DFT results

| formula | symmetry | functional | result |
|---|---|---|---|
| NaCo4BiO7 | Cmc21 | PBE+U | unit-cell edge length a 6.357 Å; lattice parameter b 10.86 Å; lattice parameter c 10.32 Å |
| W2Si3C5 | I-4m2 | r²SCAN | unit-cell edge length a 3.147 Å; lattice parameter c 23.06 Å; density ρ 7.442 g/cc; average nearest-neighbor distance ⟨d_NN⟩ 1.925 Å; shortest bond length from W to its first coordination sphere 1.987 Å; maximum first-shell W–neighbour separation r_max 2.070 Å |